{"compound": "α-cristobalite SiO2(101) with 4.9 single silanols per nm²", "system": "etch step (*O)3HfF + H2O(g) → (*O)2HfF(OH)···*OH (H2O adding across the Hf-O back bond; Hf in place of the reacting Si atom), 1.63 nm² cell", "method": "r²SCAN+rVV10", "remark": "not checked against measurements", "adsorption energy before reaction (negative if bound) [eV]": -1.16, "reaction energy (from the separated reactants to the product) [eV]": -0.44, "reaction energy (from the separated reactants to the product, at the best site found) [eV]": -0.81}
{"compound": "the reaction Mo(NH2)I4* → Mo(NH)I4* + H* on Mo/N-terminated β-Mo2N(001)", "method": "r²SCAN+rVV10//rev-vdW-DF2", "remark": "this method puts whole depositions too far uphill; a pose with a barely broken bond is lower; close to its periodic image, so may depend on the cell's size", "reaction energy (each species adsorbed separately) [eV]": 0.27}